r2SCAN+U gives CsTl2PuI6 [R3] a site-resolved magnetic moment (Pu) of 4.93 μ_B.
DFT-r2SCAN predicts that CaYRh4Ge4 [P4/mmm] has an elastic stiffness C11 of 214 GPa, an elastic stiffness C12 of 98.2 GPa, an elastic stiffness C13 of 84.0 GPa, an elastic stiffness C33 of 196 GPa, an elastic stiffness C44 of 63.6 GPa and an elastic stiffness C66 of 95.5 GPa.
DFT-r2SCAN gives HfZr2NiIr2Al3 [Amm2] an average Bader volume of Hf of 13.4 Å3, an average Bader volume of Zr of 13.4 Å3, an average Bader volume of Ni of 25.0 Å3, an average Bader volume of Ir of 28.7 Å3 and an average Bader volume of Al of 9.3 Å3.
r2SCAN+U shifted to the HSE06 gap predicts that Cu2CoSiO5 [C2/m] has a direct absorption edge (α = 1 μm⁻¹) of 3.53 eV, a calculated onset energy in excess of the band gap E_g of 0.13 eV, a direct absorption edge (α = 10 μm⁻¹) of 3.59 eV, an α at 589 nm (direct transitions only) of 0.00 per μm and a maximum theoretical PV efficiency for a 0.5-micrometer-thick absorber (direct absorption only) of 1.2 %.
DFT-r2SCAN gives V2CrCo [P4/mmm] a site-resolved magnetic moment (V) of 0.45 μ_B, a site-resolved magnetic moment (Cr) of -0.97 μ_B and a site-resolved magnetic moment (Co) of 1.26 μ_B.
r2SCAN+U gives Fr3MoF8 [I-42m] a ΔH_f of -2.88 eV atom⁻¹.
r2SCAN+U gives Li3WF7 [R3m] a distance to the convex hull of 55 meV/atom and a mass density of 4.30 g cm⁻³.
DFT-r2SCAN gives Pt4ZnAl3 [I4/mmm] an unscreened Drude plasma frequency ħω_p of 6.92 eV, a lowest principal unscreened plasma frequency of 5.65 eV, a lowest-energy plasmon of 19.15 eV, a plasmonic FOM (−Re ε/Im ε) at 633 nm of 0.18, a solar absorptance at zero transmittance of 37 % and a T_lum (film thickness 10 nm) of 38 %.
DFT-r2SCAN predicts that Sr7Ru4O19 [C2/m] has a net magnetization of 0.00 μ_B/atom.
DFT-r2SCAN gives Y2CoAl3 [P63/mmc] a ΔH_f of -0.49 eV atom⁻¹.
r2SCAN+rVV10 gives La6GeAs5 [C2/m] an unscreened Drude plasma frequency ħω_p of 2.37 eV, a lowest principal unscreened plasma frequency of 2.26 eV, a lowest-energy plasmon of 10.51 eV, a solar absorptance at zero transmittance of 65 %, a T_lum (film thickness 10 nm) of 50 % and an energy width ΔE of the hyperbolic window of 0.00 eV.
r2SCAN+rVV10 predicts that ZrTeS [R3m] has an absorptive part of the interband relative permittivity at 0.5 eV of 0.93, an absorptive part of the interband relative permittivity at 0.75 eV of 9.0, an absorptive part of the interband relative permittivity at 1 eV of 8.2, an absorptive part of the interband relative permittivity at 1.25 eV of 8.8, an absorptive part of the interband relative permittivity at 1.5 eV of 21 and an absorptive part of the interband relative permittivity at 2 eV of 9.2.
DFT-r2SCAN gives Ti4Ir2Zn3 [C2/m] a Ti 3d orbital occupancy per atom of 3.0, a centroid of the occupied Ti 3d PDOS (E_F = 0) of -2.10 eV, an Ir 5d orbital occupancy per atom of 8.0, a centroid of the occupied Ir 5d PDOS (E_F = 0) of -3.56 eV, a Zn 3d orbital occupancy per atom of 9.9 and a centroid of the occupied Zn 3d PDOS (E_F = 0) of -7.54 eV.
DFT-r2SCAN predicts that Eu3GaO6 [Cmc21] has a net magnetization of 1.80 μ_B/atom.
r2SCAN+rVV10 gives Ba3GeN [C2/m] an out-of-plane hole effective mass (⊥ ab) of 0.25 m_e, a hole effective mass along a of 0.69 m_e and a hole effective mass along the b axis of 2.7 m_e.
r2SCAN + SOC gives Th(SeO3)2 [P21/c] a VB spin splitting of 0.00 meV, a valence-band spin-splitting coefficient α of 0.00 eV Å, a spin splitting of the conduction band of 0.00 meV and a conduction-band spin-splitting coefficient α of 0.00 eV Å.
DFT-r2SCAN predicts that WPt2Cu [P4/mmm] has a ΔH_f of -0.27 eV atom⁻¹.
DFT-r2SCAN predicts that Ta6Nb [R-3] has a mean Bader effective charge Q_B of Ta of -0.02 e and a mean Bader effective charge Q_B of Nb of 0.14 e.
DFT-r2SCAN gives Heusler YbPd2Sn an incompressibility K of 111 GPa.
DFT-r2SCAN predicts that Sr2YBiO6 [R-3] has an Y 4d orbital occupancy per atom of 1.3, an yttrium 4d band centre (filled states only, valence band top at zero) of -1.95 eV, a Bi 6s orbital occupancy per atom of 0.9, a bismuth 6s band centre (filled states only, valence band top at zero) of -8.00 eV, a Bi 6p orbital occupancy per atom of 1.1 and a bismuth 6p band centre (filled states only, valence band top at zero) of -3.44 eV.
DFT-r2SCAN gives ScZr2NbO [P4/mmm] a ΔH_f of -1.19 eV atom⁻¹.
DFT-HSE06 gives C10H8CdN2O2S2 [P21/c] a calculated direct band gap of 3.35 eV and a calculated energy gap including spin-orbit interaction of 3.03 eV.
DFT-r2SCAN predicts that Mg2Ag3Al [Cmmm] has an average Bader volume of Mg of 6.1 Å3, an average Bader volume of Ag of 26.5 Å3 and an average Bader volume of Al of 12.1 Å3.
r2SCAN+rVV10 predicts that K3CeNp3S8 [R-3m] has a Np 5f orbital occupancy per atom of 4.1, a centroid of the occupied Np 5f PDOS (E_F = 0) of -0.86 eV, a S 3p orbital occupancy per atom of 4.7 and a centroid of the occupied S 3p PDOS (E_F = 0) of -2.98 eV.
GW (G0W0 from r2SCAN) predicts that Ba2InGaO5 [Imma] has a calculated direct band gap of 3.38 eV, a VBM quasiparticle weight Z of 0.78, a QP renormalization factor Z_CBM of 0.84, a calculated energy gap including spin-orbit interaction of 3.38 eV and a calculated E_g^dir (with SOC) of 3.38 eV.
r2SCAN+rVV10 predicts that RbCeBeSe3 [P21/m] has a net magnetization of 0.17 μ_B/atom.
DFT-r2SCAN predicts that Ti2PdSi2 [P4/mbm] has a lightness in the CIE L*a*b* color space of 75, an a* value of 2, a yellowness (b*) of 4 and a CIELAB chroma C* of 4.
DFT-r2SCAN gives CaLaAl [P63/mmc] a Fermi-level DOS projected onto Ca 3d orbitals (per eV per Ca atom) of 0.091, a Fermi-level DOS projected onto La 5d orbitals (per eV per La atom) of 0.28, a Fermi-level DOS projected onto La 4f orbitals (per eV per La atom) of 0.026 and a Fermi-level DOS projected onto Al 3p orbitals (per eV per Al atom) of 0.13.
r2SCAN+rVV10 gives Sc2TeS2 [Immm] a splitting of the top two valence bands of 0.42 eV.
r2SCAN+rVV10 shifted to the HSE06 gap gives Na3PrY2Te6 [C2/m] (remark: 4f levels left out) a calculated onset energy in excess of the band gap E_g of 1.00 eV, a direct absorption edge (α = 10 μm⁻¹) of 2.88 eV, an α at 589 nm (direct transitions only) of 0.00 per μm and a maximum theoretical PV efficiency for a 0.5-micrometer-thick absorber (direct absorption only) of 5.1 %.
DFT-r2SCAN gives La3Pd6Sn5 [Pmmn] a Fermi-level DOS projected onto La 5d orbitals (per eV per La atom) of 0.61, a Fermi-level DOS projected onto La 4f orbitals (per eV per La atom) of 0.078, a Fermi-level DOS projected onto Pd 4d orbitals (per eV per Pd atom) of 0.24, a Fermi-level DOS projected onto Sn 5s orbitals (per eV per Sn atom) of 0.038 and a Fermi-level DOS projected onto Sn 5p orbitals (per eV per Sn atom) of 0.51.
r2SCAN+rVV10 gives ordered AgGe0.5Si0.5Se2 [Pmn21] a splitting of the top two valence bands of 0.00 eV.